Simulation summary

Calculations on CCCHCHCHCC on Rh(100) with RPBE//rev-vdW-DF2 (remark: the same calculation in rev-vdW-DF2 missed its lab check) yield a formation energy relative to CH4(g) and H2(g) of 9.28 eV.
Calculations on a Ge monovacancy in the vicinity of the Si0.5Ge0.5(001)/SiO2 interface with Si0.5Ge0.5 epitaxially strained to Si (4.9 Å into the Si0.5Ge0.5 from interface 1, at a site bonded to 2 Ge + 2 Si, Fermi level at the VBM of Si0.5Ge0.5, against Ge) with HISS (remark: one site in one model; the defect moves or rebonds away from this site; its rebonding leaves an atom further out short of a bond; not converged with the cell's size; not checked against measurements) yield a formation energy (q = -2) of 4.87 eV.
With RPBE//rev-vdW-DF2, we obtain for Ir(cod)Cp adsorbed on Ir(100) (cod: 1,5-cyclooctadiene) (remark: the same calculation in rev-vdW-DF2 missed its lab check) a formation energy (against Ir(cod)Cp(g)) of -0.07 eV and an energy of formation from Ir(s), CH4(g) and H2(g) of 16.12 eV.
With r2SCAN meta-GGA, we obtain for V_O near the SiO2/4H-SiC(1-100) interface (1.3 Å into the amorphous SiO2 from interface 1, at a site bonded to 2 Si, Fermi level at the VBM of 4H-SiC, against O2 molecules) (remark: one site in one model; not converged with the cell's size; not checked against measurements) a formation energy (q = +1) of 6.55 eV.
With r²SCAN+rVV10//rev-vdW-DF2, we obtain for cyclo[CCHCH2CH2CHCHCHCH] adsorbed on Al/Cu-terminated θ-CuAl2(101) (remark: the same calculation in rev-vdW-DF2 missed its lab check) a formation energy relative to CH4(g) and H2(g) of 9.40 eV.
With RPBE//rev-vdW-DF2, we obtain for SiHI2 adsorption on NiSi(111) terminated by both Ni and Si, bearing 1.9 preadsorbed ethylcyclopentadienyl ligands per nm² (1.54 nm² cell) (remark: the same calculation in rev-vdW-DF2 missed its lab check on clean surfaces) a ΔE_form with HI, SiH4 and H2 gases as the energy reference of -1.63 eV.
With rev-vdW-DF2, we obtain for Al(CH3)2/Al3Ti(110) (Al-terminated, Al precoverage 17.1 nm⁻²) (1.4 nm² cell) (remark: this method missed its lab check on clean surfaces) an energy of formation from Al(s), CH4(g) and H2(g) of 0.74 eV.
With optB88-vdW//rev-vdW-DF2, we obtain for CH2(ads) on Mo(110) with an initial EtCp coverage of 2.3 per nm² (1.75 nm² cell) (remark: the same calculation in rev-vdW-DF2 missed its lab check on clean surfaces) a formation energy relative to CH4(g) and H2(g) of 0.37 eV.
Calculations on Hf(CpH)Cl2 adsorbed on Hf/N-terminated HfN(100) with optB88-vdW//rev-vdW-DF2 (remark: the same calculation in rev-vdW-DF2 missed its lab check) yield a reaction energy to form it from solid hafnium and gaseous CH4, HCl and H2 of -0.85 eV.
Calculations on a silicon monovacancy near the interface of Si2N2O with the (001) face of silicon (9.0 Å into the Si from interface 2, at a site bonded to 4 Si, Fermi level at the VBM of Si, against Si) with HISS (remark: one site in one model; a nearby site is lower; a lower state of another sort isn't counted; not checked against measurements) yield a formation energy (q = +1) of 4.23 eV.
With optB88-vdW//rev-vdW-DF2, we obtain for single H atom on Al3Sc(111) terminated by both Al and Sc, bearing 3.0 C5H5 per nm² (2.03 nm² cell) (remark: the same calculation in rev-vdW-DF2 missed its lab check on clean surfaces; the surface itself rearranges; may include a further rebuilding of the surface) an E_form (ref. H2(g)) of -0.33 eV.
With optB88-vdW//rev-vdW-DF2, we obtain for ring fragment cyclo[CCCHCHCH] adsorbed on the Al-terminated Ni2Al3(10-11) facet (remark: the same calculation in rev-vdW-DF2 missed its lab check) a formation energy relative to CH4(g) and H2(g) of 4.73 eV.
With r2SCAN meta-GGA, we obtain for substitutional N on the O site near the interface of SiO2 on the polar faces of GaN (1.2 Å into the amorphous SiO2 from interface 2, the N face, (000-1), of GaN against SiO2, at a site bonded to 2 Si, Fermi level at the VBM of GaN, against N2 molecules and O2 molecules) (remark: one site in one model; not checked against measurements) a formation energy (q = 0) of 4.12 eV and a formation energy (q = -1) of 5.35 eV.
With HSE06 hybrid DFT, we obtain for interstitial H near the Al2O3/In-terminated InP(001) interface (4.4 Å into the amorphous Al2O3 from interface 1, the upper cation-terminated (001) face of InP against Al2O3, bonded to 1 O at charge +1, bonded to 2 Al at charge -1, Fermi level at the VBM of InP, against H2 molecules) (remark: one site in one model; its depth differs with its charge; not checked against measurements) a formation energy (q = +1) of -2.11 eV.
Calculations on H_i near the interfaces of the ZrO2/SiO2/Si(001) stack (0.7 Å into the amorphous SiO2 from interface 2, the first interface of SiO2 with ZrO2, bonded to 1 O at charge +1, bonded to 2 Zr at charge -1, Fermi level at the VBM of Si, against H2 molecules) with HSE06 hybrid DFT (remark: one site in one model; not checked against measurements) yield a formation energy (q = +1) of -0.35 eV.
Calculations on nitrogen on the oxygen site near the Al2O3/GaN(0001) interface (1.1 Å into the amorphous Al2O3 from interface 2, the N face, (000-1), of GaN against Al2O3, at a site bonded to 3 Al, Fermi level at the VBM of GaN, against N2 molecules and O2 molecules) with r2SCAN meta-GGA (remark: one site in one model; not checked against measurements) yield a formation energy (q = +1) of 4.86 eV, a formation energy (q = 0) of 4.73 eV and a formation energy (q = -1) of 6.14 eV.
With RPBE//rev-vdW-DF2, we obtain for CHCC on the Al/Ru-terminated (110) surface of RuAl (remark: the same calculation in rev-vdW-DF2 missed its lab check) a formation energy relative to CH4(g) and H2(g) of 4.90 eV.
With optB88-vdW//rev-vdW-DF2, we obtain for CHOH adsorbed on Ru(0001) precovered with 2.5 acac per nm² (1.59 nm² cell, acac: acetylacetonate) (remark: the same calculation in rev-vdW-DF2 missed its lab check on clean surfaces) a ΔE_form with CH4, H2O and H2 gases as the energy reference of 1.07 eV.
Calculations on F interstitial in amorphous In-Ga-Zn-O (In:Ga:Zn = 1:1:2) (at a site where it rests at charge -1 as a fluoride ion, with F bonded to In at 2.19 Å, In at 2.20 Å, Zn at 2.27 Å, Fermi level at the conduction band minimum, against ½F2) with HSE06 hybrid DFT (remark: a learned potential made the glass; not checked against measurements; one site in one model) yield a defect formation energy, q = -1 of -3.44 eV.
With r2SCAN meta-GGA, we obtain for In substituting for Hf near the a-HfO2/a-InGaZn4O7 interface (2.0 Å into the amorphous HfO2 from interface 2, at a site bonded to 8 O, Fermi level at the VBM of amorphous InGaZn4O7, against tetragonal In and hcp Hf) (remark: one site in one model; includes a wider rearrangement of the stack; not converged with the cell's size; not checked against measurements) a formation energy (q = 0) of 7.40 eV.
Calculations on Pt(PF3) on the Si-terminated PtSi(011) surface (axes b < a < c) with a precoverage of 10.1 Si per nm² (1.58 nm² cell) with RPBE//rev-vdW-DF2 (remark: the same calculation in rev-vdW-DF2 missed its lab check on clean surfaces) yield a reaction energy to form it from solid platinum and gaseous HF, PH3 and H2 of -2.84 eV and an adsorption energy difference from the bare surface (positive if weaker) of -0.46 eV.
Calculations on interstitial O near the interface of Al2O3 on Al0.25Ga0.75N(0001) (0.9 Å into the amorphous Al2O3 from interface 1, the Ga face, (0001), of Al0.25Ga0.75N against Al2O3, bonded to 3 Al at charge +1, bonded to 3 Al at charge -2, Fermi level at the VBM of Al0.25Ga0.75N, against O2 molecules) with r2SCAN meta-GGA (remark: one site in one model; not checked against measurements) yield a formation energy (q = -1) of 1.82 eV and a formation energy (q = -2) of 2.85 eV.
Calculations on interstitial H near the interface of HfO2 on GaN(0001) (1.0 Å into the amorphous HfO2 from interface 1, the Ga face, (0001), of GaN against HfO2, bonded to 1 O at charge +1, bonded to 2 Hf at charge -1, Fermi level at the VBM of GaN, against H2 molecules) with HISS (remark: one site in one model; the H stays a proton, with its electrons on the stack's own atoms; not checked against measurements) yield a formation energy (q = 0) of 1.63 eV.
Calculations on acac adsorbed on Al-terminated NiAl(100) (acac: acetylacetonate) with rev-vdW-DF2 (remark: this method missed its lab check) yield a ΔE_form with CH4, H2O and H2 gases as the energy reference of 1.73 eV.